DFT results

- SrV2O6 [P-31m], electrons: r2SCAN + SOC Seebeck coefficient α for a doping density of 1e+18/cm³ at 300 K -703 μV K⁻¹, Seebeck coefficient α for a doping density of 1e+19/cm³ at 300 K -504 μV K⁻¹, Seebeck coefficient α for a doping density of 1e+20/cm³ at 300 K -306 μV K⁻¹, Seebeck coefficient α for a doping density of 1e+21/cm³ at 300 K -112 μV K⁻¹